First-principles data

When an O atom (neighbours Zn at 2.00 Å (which has 4 O), Ga at 2.01 Å (5 O), In at 2.06 Å (6 O), In at 2.26 Å (5 O)) in a-InGaZnO4 model prepared by cooling at 270 K/ps (defect-free cell from quench 3, reconstructed into a lower-energy geometry, 1 eV spectral smearing, energy scale anchored to the experimental peak of ZnO) is calculated with r²SCAN with a full core hole (remark: not checked against measurements; a learned potential made the glass), the maximum cross-section σ_max of the 1st of 3 O K-edge absorption peaks is 0.85 Mb, the O K-edge XAS peak cross-section (peak 2 of 3) is 1.01 Mb and the peak absorption cross section σ_peak at the oxygen K edge (3rd peak out of 3) is 0.38 Mb.